* monoclinic gallium(III) oxide, point defect C_i, net spin 1 μB at charge +3 and 0 μB at charge +2, in a metastable form at charge +2: HISS (remark: one charge is never the lowest (negative U); a lower electronic state was found; such values missed their lab check) energy released on relaxing charge state +3 from the equilibrium geometry of charge state +2 to its own 2.40 eV, energy released on relaxing charge state +2 from the equilibrium geometry of charge state +3 to its own 2.47 eV
* SiH4 adsorbed on the Ti-precovered Si-terminated C54-TiSi2(111) surface (17.6 Ti/nm²), 1.36 nm² cell: rev-vdW-DF2 (remark: an adsorbed state may be short-lived; it may split as it lands) minimum bond length from adsorbed-species silicon to surface titanium 2.75 Å, minimum bond length from adsorbed-species hydrogen to surface titanium 2.14 Å, longest Si-H bond length in the adsorbate 1.53 Å
* 5-layer stack of BN in Ab Bc Ca Ab Ba stacking, sites lettered from the bottom, anions in capitals: optB86b-vdW (remark: not checked against measurements) in-plane lattice constant held at the single-layer value 2.510 Å, interlayer E_bind (per interface) 25.47 meV Å⁻², potential step (top vacuum minus bottom vacuum) 435.4 mV, vertical 2D polarization (up is positive) 3.855 pC/m
* gaseous SnCl2(NHMe2), name: dichloro(dimethylamine)tin: ωB97X-D3(BJ) distance between the central Sn atom and a coordinating Cl atom 2.404 Å, Sn–N interatomic distance 2.334 Å, θ_Cl-Sn-Cl 96 degrees, Cl–Sn–N valence angle 85 degrees
* Ga dangling bond backed by two As atoms and one O atom near the Al2O3 interface with the cation-terminated (001) face of In0.5Ga0.5As, 0.5 Å into the In0.5Ga0.5As from interface 1, the upper cation-terminated (001) face of In0.5Ga0.5As against Al2O3, total charge 0, reaction: Ga-H → bare Ga + H in a nearby bond: RPBE + transition-state theory with a kT/h prefactor (remark: one path at one site in one model; the bonds that change differ from those named; not checked against measurements) log₁₀ of the forward reaction rate (s⁻¹) including zero-point energy at 125 °C -5.7, log₁₀ of the forward reaction rate (s⁻¹) including zero-point energy at 400 °C 2.1
* hydrogenated amorphous silicon nitride (SiN:H) with 20% H (modelled as Si44N62H26), reaction Si-N + H2 → Si-H + H-N of one molecule with one Si-N bond, at one 1.88 Å bond picked for a low transition state, with the attacked Si bonded to 4 N, and the leaving N to 3 Si at angles of 119° and 129° to the bond: r2SCAN+rVV10 (remark: this method missed its lab check on reaction energies; the glass is a bond-switching model; counted from a lower form of the glass) reaction free energy ΔG (T = 25 °C, p = 1 bar for each gas) -0.02 eV, reaction free energy ΔG (T = 400 °C, p = 1 bar for each gas) 0.49 eV, reaction free energy ΔG (T = 900 °C, p = 1 bar for each gas) 1.18 eV
* α phase of the clean GaAs(001)-c(4×4) surface, reaction AsH3(g) → AsH2* + H* (dissociative adsorption; AsH2 goes to the Ga atom and H to the As atom) at the two atoms of one dimer (bare Ga and bare As), the dimer is the middle one of its block, 1.28 nm² cell: transition-state theory on r2SCAN+rVV10 (remark: this method missed its lab check on barriers) log10 of the number of barrier crossings per second per free site from the gas at 1 Torr, 400 °C -1.5, log10 of the number of barrier crossings per second per free site from the gas at 1 Torr, 550 °C -0.7, log10 of the number of barrier crossings per second per free site from the gas at 1 Torr, 700 °C -0.1, log10 k_ads→TS (k in s⁻¹) at 400 °C 4.4, log10 k_ads→TS (k in s⁻¹) at 550 °C 6.0, log10 k_ads→TS (k in s⁻¹) at 700 °C 7.0
* interstitial C near the interface of SiO2 on the polar faces of 4H-SiC, 6.1 Å into the 4H-SiC from interface 2, the C face, (000-1), of 4H-SiC against SiO2, bonded to 1 C + 2 Si at charge +2, bonded to 4 Si at charge -2: DFT-HSE06 (remark: one site in one model; a lower state of another sort isn't counted; this method missed its lab check) trap energy E_T − E_V for the +2/+1 transition, with E_V of 4H-SiC 0.81 eV, E_C − ε(+2/+1) of 4H-SiC 2.32 eV, thermodynamic transition level ε(+2/+1) relative to the valence band maximum of amorphous SiO2 3.26 eV, thermodynamic transition level (+2/+1), energy below the conduction band minimum of amorphous SiO2 4.21 eV
* a vacancy of O at the 180° domain wall on (010) in polar orthorhombic (Pca21) Hf0.5Zr0.5O2, with the tetragonal pattern reversed and the polar layers in register, which is locally Pbca, cations ordered in planes that alternate along c, charge +2, defect at (0.25, 0.75, 0.25) of the non-polar parent's cell, 3-fold O site, one defect per 53 Å² of wall, wall moving with oxygen crossing the cation plane: r2SCAN+rVV10 (remark: not checked against measurements) energy barrier for moving the defect-free domain wall over the same wall area 0.743 eV
* aluminum nitride (AlN), point defect H_N, neutral, H relaxed off the site, like an interstitial beside a vacancy, 1e20 defects/cm³, averaged over directions: PBEsol (partly with r2SCAN force constants) + T-matrix and Boltzmann transport (remark: the same calculation in r2SCAN missed its lab check) lattice thermal conductivity at 300 K with a boundary scattering length of 20 nm 26.8 W/(m·K), lattice thermal conductivity at 300 K with a boundary scattering length of 100 nm 51.8 W/(m·K), lattice thermal conductivity at 300 K with a boundary scattering length of 1000 nm 80.9 W/(m·K)
* rutile TiO2 codoped with 2 La_Ti and 1 Mo_Ti per 8 f.u., lowest arrangement found, stress-free, space group P1: r2SCAN+rVV10 (remark: not checked against measurements; the rutile cell is partly reconstructed) average La bond length 2.484 Å, shortest La bond length 2.369 Å, effective CN of La atoms 6.8, maximum La displacement from the ideal position 0.67 Å, average Ti bond length 1.874 Å, shortest Ti bond length 1.727 Å
* an O vacancy with added S near the interface of amorphous Al2O3 on amorphous InGaZn4O7, 0.1 Å into the amorphous Al2O3 from interface 1: DFT-r2SCAN (remark: one site in one model; not checked against measurements) sulfur binding energy (positive when bound, relative to the free atom) for a charge-conserving reaction at q = +1 3.56 eV
* C2H5 adsorbed on Al-terminated θ-CuAl2(001), 1.46 nm² cell: r2SCAN+rVV10//rev-vdW-DF2 (remark: not checked against measurements) adsorbate formation energy averaged over the layer, 0.7 nm⁻², with chemical potentials set by CH4(g) and H2(g) 1.01 eV, adsorbate formation energy averaged over the layer, 1.4 nm⁻², with chemical potentials set by CH4(g) and H2(g) 0.99 eV, adsorbate formation energy averaged over the layer, 2.7 nm⁻², with chemical potentials set by CH4(g) and H2(g) 0.98 eV
* GaN(10-10), with one NH2 on each top Ga and one H on each top N, reaction N-H* + N-GaMe2* → (N)2GaMe* + CH4 (later ligand exchange; following N-H* + GaMe3 → N-GaMe2* + CH4; the grafted Ga is bonded to one N and one NH2 of the surface), 0.99 nm² cell: ωB97M-V//r2SCAN+rVV10 (remark: not checked against measurements) ΔE_r at the best site identified, products at infinite separation 0.65 eV
* Sn(SiH3)(g) dissociating to Sn(g) and SiH3(g): r2SCAN-D4//ωB97X-D3(BJ) (remark: not checked against measurements; an atom's spin-orbit lowering may be too small) bond dissociation energy D_0 2.09 eV
* aqueous half-reaction [Ce(HO2)3(H2O)4]⁺ + e⁻ ⇌ [Ce(HO2)3(H2O)3] + H2O, ligand, in any protonation state: peroxide: LC-ωPBE-D3(BJ)/SMD//B3LYP-D4 with no outer waters and a literature proton hydration energy (remark: the same calculation in ωB97M-V/SMD missed its lab check; the method's mean absolute error on like measurements is 0.44 V) standard reduction potential vs. SHE 0.86 V
* bixbyite indium(III) oxide in Ia-3, cubic, Al_In-H_i associate, charge +1, C1 symmetry, local vibrational mode: the 2nd highest of 4, a bend or wag of H across its bond to O: DFT-r2SCAN harmonic wavenumber 989 1/cm, harmonic frequency with the defect's H replaced by D 720 1/cm
* polar orthorhombic (Pca21) HfO2 with Y on 6.25% of the cation sites and compensating vacancies on 1.56% of the O sites, (111) film at +2% biaxial strain, one quasi-random Hf30Y2O63 cell: DFT-r2SCAN (remark: not checked against measurements) average clamped static dielectric constant 25.2, static dielectric constant perpendicular to the film plane at constant strain 23.2, tr(ε_∞)/3 4.62, static dielectric constant along the long a axis at fixed strain 20.5, static dielectric constant along b at fixed strain 26.7, static dielectric constant parallel to the polarization axis c at constant strain 28.5
* α-cristobalite SiO2(101) with 4.9 single silanols per nm², band of the O-H stretch of hydrogen-bonded OH bonded to Si (the lower in wavenumber of 2 such; one mode per cell) at the reacting site after the step O-H* + SiMe2(NMe2)2 → O-SiMe2(NMe2)* + HNMe2, 1.6 nm² cell: r2SCAN+rVV10 (remark: the product may have lower forms) average bond length for the stretching mode 1.033 Å, Cartesian IFC between the bonded atoms in the bond direction 22.5 eV/Å², H···N hydrogen-bond length 1.59 Å
* BePd2 in I4/mmm, tetragonal: PBEsol + Boltzmann transport (remark: the same calculation in r2SCAN missed its lab check) electron-phonon resistivity at 673 K along [100] 7.16 μΩ cm, electron-phonon resistivity at 673 K along [001] 12.4 μΩ cm, ρ_ph,avg at 673 K (average over directions) 8.34 μΩ cm
* gas-phase protolysis Pt(MeCp)(CH3)3 + HCl → Pt(CH3)3Cl + MeCpH, MeCpH: 1-methylcyclopentadiene: ωB97M-V//ωB97X-D3(BJ) (remark: this method missed its lab check on activation energies; a lower saddle may exist) activation enthalpy at 298 K relative to the separated reactants on the singlet surface 73.0 kJ/mol
* bare Ta(110), ordered monolayer of the phosphonic acid C10H6F17O3P (R-PO(OH)2 → RPO3H* + ½ H2, R = 1H,1H,2H,2H-perfluorodecyl), 2.61 molecules per nm², 1 per cell: rev-vdW-DF2 (remark: this kind of calculation missed its lab check; such tilts were far too large) off-normal tilt of the molecular chains 50 degrees
* Ni adatom on Ni/Si-terminated fluorite NiSi2(331), ideal cut, lowest-energy termination: RPBE (remark: not checked against measurements; which defect holds an off-stoichiometry is unsure; this ideal face wouldn't be stable in equilibrium) effective formation energy E_f,eff at T = 300 °C, referenced to the stoichiometric bulk 0.84 eV
* α-aluminum oxide in R-3c, rhombohedral, F_O-V_Al associate, in its lowest form at each charge: DFT-HSE06 (remark: the supercell may bias an open shell's anisotropy; not checked against measurements) P_min (q = 0), lowest principal value of the elastic dipole tensor P_ij (P > 0 for expansion) 3.8 eV, intermediate eigenvalue of the elastic dipole tensor in charge state 0 (positive for lattice expansion) 6.7 eV, maximum eigenvalue of the elastic dipole tensor P_ij for q = 0 (positive = expansive) 8.5 eV
* AlH3–N(CH3)3 bond cleavage in adsorbed AlH3(N(CH3)3), leaving AlH3* and N(CH3)3*, on the Al/Co-terminated (110) surface of CoAl: rev-vdW-DF2 (remark: it probably has a faster way to split) breaking Al-N bond distance at the TS 3.66 Å, modulus of the imaginary harmonic frequency of the transition structure on a rigid slab 28 1/cm, net Bader charge of the adsorbate at the transition state 0.38 e, zero-point vibrational energy correction to the forward reaction barrier -0.10 eV
* gaseous ZrCl2(NMe2)2, name: dichlorobis(dimethylamido)zirconium: r2SCAN-D4//ωB97X-D3(BJ) (remark: not checked against measurements) vertical ionization energy 8.15 eV, IE_ad 7.51 eV, adiabatic electron affinity EA_ad 0.54 eV, vertical detachment energy of the anion 1.09 eV
* layered hexagonal (held flat) Al0.75Sc0.25N with Y on 8.33% of the cation sites, clamped to the wurtzite phase's (0001) plane at -1% biaxial strain, one quasi-random Al32Sc12Y4N48 cell: DFT-r2SCAN (remark: not checked against measurements) energy relative to the wurtzite film 350.8 meV per formula unit
* vanadium (V) in Im-3m, cubic: RPBE cohesive energy of the solid 4.83 eV/atom; vs experimental value: cohesive energy 5.3 eV per atom
* H at the coincidence interface of Cu(111) with N-terminated WC-type TaN(0001), one solute atom per 0.66 nm², matched at 4:3 surface cells, rotated by 30°, TaN strained by -0.6% and -0.6%: DFT-r2SCAN (remark: this method missed its lab check; an idealized interface, with no sites tried inside the TaN; the fracture surfaces are metastable) Rice-Wang change in work of separation per solute atom, solute on the TaN fracture surface (negative if embrittling) -1.71 eV, ΔW_sep (solute on the TaN fracture surface) -0.41 J/m2
* otherwise bare Si(001)-(2×1), reaction GeH2* → Ge* + H2(g) (elimination from an adsorbed fragment; the group's H leaves with one of its own H atoms) bridging neighbouring atoms of two dimers in one row (Si and Si), 2.36 nm² cell: RPBE//r2SCAN+rVV10 (remark: not checked against measurements; a state with two lone dangling bonds may have a lower, spin-polarized form; includes a rearrangement after desorption) E_des (product) -0.66 eV
* amorphous HfO2 with 6.7 OH per nm², reaction [C11H19O2]* + HfCl4 → Cl* + [C11H19O2]HfCl3* at a full inhibitor layer of 2,2,6,6-tetramethyl-3,5-heptanedione (enol) (bound by Hthd + OH* → C11H19O2* + H2O; 1.7 per nm²), 1.19 nm² cell: r2SCAN+rVV10 (remark: not checked against measurements; an unconfirmed saddle; one patch of a glass that a learned potential made) transition-state energy relative to the separated reactants -0.21 eV, E_TS − E_IS, with the adsorbed state as initial state (IS) 0.22 eV
* aqueous half-reaction [Ir(OH)2(H2O)4]²⁺ + e⁻ ⇌ [Ir(OH)2(H2O)4]⁺: PBE0-D3(BJ)/SMD//B3LYP-D4 with no outer waters and a literature proton hydration energy (remark: the same calculation in ωB97M-V/SMD missed its lab check; the method's mean absolute error on like measurements is 0.38 V) standard reduction potential vs. SHE 0.91 V